Simulation summary

Crystal & Symmetry & Theory & Magnetization M [μB per atom] \\
\hline
Hf2B & P63/mmc, No. 194 & DFT-r2SCAN & 0.00 \\
MgNbFe2P2 & P4/nmm, No. 129 & DFT-r2SCAN & 0.00 \\